Computed values

At the HSE level, a (1 0 0)-oriented BaPd2Ag4 surface in I4/mmm, no. 139 (film thickness 3.5 Å) shows a workfunction of 4.51 eV.
According to r²SCAN+SOC, Ge substituting for Au in L10 AuCu in P4/mmm (6.25% Ge) has a DOS within ~0.4 eV of EF of 0.288 states/eV per atom.
According to GGA-PBEsol, ZnVO3 in Cmcm, no. 63 has a net magnetization of 0.20 μB/atom.
At the GGA-PBEsol level, In substituting for Ge (next to 2 Ni, 2 Pt and 6 Ti) in Ti3Pt2NiGe3 in Imm2 (1 in 12) shows a computed largest Eg near the Fermi energy of 0.683 eV and a computed E_gap (HOMO-LUMO) of 0.000 eV.